Computed values

At the PBEsol level, Al3P2As in C222 (at 1.5 GPa) shows a calculated smallest direct gap of 1.327 eV.

According to HISS, Au3Te4V in P-43m (lattice fixed to that of Ag3VTe4) has a calculated smallest direct gap of 1.317 eV.

At the HSE06 level, GaAl4N5 in Imm2 shows a calculated smallest direct gap of 4.432 eV.

At the HSE06 level, titanite-type CaGe2O5 in C2/c (-1% biaxial strain in the (001) plane) shows a calculated smallest direct gap of 4.769 eV.